First-principles data

Compound  Symmetry  Functional  Energy relative to the P31c structure [meV/atom]
gamma-Si3N4  Fd-3m, no. 227  PBEsol  76.38